Computed values

| Crystal | Space group | Functional | Remark | Result |
|---|---|---|---|---|
| ScTaRu<sub>2</sub> | Fm-3m | r2SCAN | - | G 111 GPa; Young's modulus E 286 GPa; transverse contraction ratio 0.28; mass density 11.2 g/cm³; bulk modulus under hydrostatic loading 220 GPa; universal elastic anisotropy (A<sub>U</sub>) 0.35 |
| PrNdZn<sub>2</sub>Sb<sub>2</sub>O<sub>2</sub> | P4mm | r2SCAN | 4f levels left out | energy above hull (E<sub>hull</sub>) 0.0 meV/atom; mass density 6.84 g/cm³; ΔE<sub>f</sub> with SOC -1.832 eV/atom |